DFT results

Y-Ga-Al compound YGaAl2 (space group P4/mmm, no. 123), thallium incorporated on the aluminum sublattice (Tl_Al), 1 in every 16 substituted by DFT (LDA) => electronic DOS in a window of about ±0.4 eV centered on the Fermi energy 0.359 states/eV per atom
V2Te (vanadium telluride) (space group P4/nmm, no. 129), phosphorus incorporated on the tellurium sublattice (P_Te), 1 in every 8 substituted by rVV10 => electronic DOS in a window of about ±0.4 eV centered on the Fermi energy 0.876 states/eV per atom
Ni-Cu-Al compound NiCu2Al (space group P4/mmm, no. 123) by OFR2 => electronic DOS in a window of about ±0.4 eV centered on the Fermi energy 0.422 states/eV per atom
Ba3SrPt3 (space group R-3), neutral Sr interstitial, 28-atom cell by DFT-PBEsol => electronic DOS in a window of about ±0.4 eV centered on the Fermi energy 0.488 states/eV per atom